Zn₂Sn₃Te₅ (space group No. 160) | r2SCAN with independent particles and HSE06's gap | difference in optical absorption threshold between polarizations: 0.21 eV | high-frequency dielectric constant ε_∞ in the independent-particle approximation: 17.68 | theoretical maximum solar cell efficiency for a film 30 nm thick: 9.9 % | α(589 nm): 54.92 per μm
Na2N2O3 (space group P-1), gap: HSE06, wavelength: 589, thickness: 500 | r2SCAN+rVV10 with independent particles and HSE06's gap | difference in optical absorption threshold between polarizations: 1.25 eV | α(589 nm): 0.00 per μm | theoretical maximum solar cell efficiency for a film 500 nm thick: 0.0 % | high-frequency dielectric constant ε_∞ in the independent-particle approximation: 2.83 | Abbe number V_d: 18.1
zinc-blende aluminum antimonide | r2SCAN with independent particles and G0W0's gap | difference in optical absorption threshold between polarizations: 0.00 eV | high-frequency dielectric constant ε_∞ in the independent-particle approximation: 9.57 | theoretical maximum solar cell efficiency for a film 500 nm thick: 9.4 % | α(589 nm): 0.00 per μm; vs lab value: electronic permittivity 10.24 (300 K)
Zn₅O₈H₈Br₆ (space group No. 2) | r2SCAN+rVV10 with independent particles and HSE06's gap | difference in optical absorption threshold between polarizations: 2.47 eV | high-frequency dielectric constant ε_∞ in the independent-particle approximation: 4.95 | theoretical maximum solar cell efficiency for a film 500 nm thick: 12.7 % | α(589 nm): 0.00 per μm
Ga₅As₅H₅I₂BrCl₂ (space group No. 31) | r2SCAN with independent particles and HSE06's gap | difference in optical absorption threshold between polarizations: 0.99 eV | high-frequency dielectric constant ε_∞ in the independent-particle approximation: 5.32 | theoretical maximum solar cell efficiency for a film 500 nm thick: 8.0 % | α(589 nm): 0.00 per μm
Ti₄O₇ (tetratitanium heptoxide) (space group No. 1), gap: own, wavelength: 589, thickness: 30 | r2SCAN+U with independent particles and r2SCAN+U's gap | difference in optical absorption threshold between polarizations: 0.02 eV | α(589 nm): 4.36 per μm | theoretical maximum solar cell efficiency for a film 30 nm thick: 7.3 % | high-frequency dielectric constant ε_∞ in the independent-particle approximation: 8.95
YCuO₃ (space group No. 62) | r2SCAN+U with independent particles and r2SCAN+U's gap | difference in optical absorption threshold between polarizations: 0.18 eV | high-frequency dielectric constant ε_∞ in the independent-particle approximation: 9.27 | α(589 nm): 26.16 per μm
LaInW₂O₈ (space group No. 82) | r2SCAN with independent particles and HSE06's gap | difference in optical absorption threshold between polarizations: 0.21 eV | high-frequency dielectric constant ε_∞ in the independent-particle approximation: 4.79 | theoretical maximum solar cell efficiency for a film 500 nm thick: 9.7 % | α(589 nm): 0.00 per μm
Cr3Rh2O12 (space group P21/c) | r2SCAN+U with independent particles and r2SCAN+U's gap | difference in optical absorption threshold between polarizations: 0.07 eV | high-frequency dielectric constant ε_∞ in the independent-particle approximation: 9.90 | α(589 nm): 39.36 per μm | theoretical maximum solar cell efficiency for a film 30 nm thick: 17.3 %
CsGa₂SbTe₂ (space group No. 115) | r2SCAN+rVV10 with independent particles and HSE06's gap | difference in optical absorption threshold between polarizations: 0.50 eV | high-frequency dielectric constant ε_∞ in the independent-particle approximation: 8.33 | theoretical maximum solar cell efficiency for a film 500 nm thick: 26.1 % | α(589 nm): 3.71 per μm
InTeBr (space group P3m1) | r2SCAN+rVV10 with independent particles and HSE06's gap | difference in optical absorption threshold between polarizations: 0.54 eV | high-frequency dielectric constant ε_∞ in the independent-particle approximation: 5.81 | theoretical maximum solar cell efficiency for a film 500 nm thick: 15.1 % | α(589 nm): 0.00 per μm
BP (boron phosphide) (space group No. 194) | r2SCAN with independent particles and HSE06's gap | difference in optical absorption threshold between polarizations: 0.00 eV | high-frequency dielectric constant ε_∞ in the independent-particle approximation: 11.19 | theoretical maximum solar cell efficiency for a film 500 nm thick: 28.8 % | α(589 nm): 27.36 per μm; vs lab value: BP (F-43m): electronic permittivity 7.8 (300 K)
ThMo6S8 (space group R-3), gap: G0W0, wavelength: 589, thickness: 100 | r2SCAN with independent particles and G0W0's gap | difference in optical absorption threshold between polarizations: 0.00 eV | α(589 nm): 37.79 per μm | theoretical maximum solar cell efficiency for a film 100 nm thick: 24.8 % | high-frequency dielectric constant ε_∞ in the independent-particle approximation: 16.21
SrTb₂S₄ (space group No. 62) | r2SCAN+rVV10 with independent particles and HSE06's gap | difference in optical absorption threshold between polarizations: 0.33 eV | high-frequency dielectric constant ε_∞ in the independent-particle approximation: 5.58 | theoretical maximum solar cell efficiency for a film 500 nm thick: 2.5 % | α(589 nm): 0.00 per μm
orthorhombic CaMoO₃ | r2SCAN+U with independent particles and r2SCAN+U's gap | difference in optical absorption threshold between polarizations: 0.13 eV | high-frequency dielectric constant ε_∞ in the independent-particle approximation: 6.12 | α(589 nm): 20.31 per μm | theoretical maximum solar cell efficiency for a film 30 nm thick: 7.7 %
Ga₆TeSe₄S₄ (space group No. 59) | r2SCAN with independent particles and HSE06's gap | difference in optical absorption threshold between polarizations: 1.19 eV | high-frequency dielectric constant ε_∞ in the independent-particle approximation: 6.16 | theoretical maximum solar cell efficiency for a film 500 nm thick: 14.2 % | α(589 nm): 0.69 per μm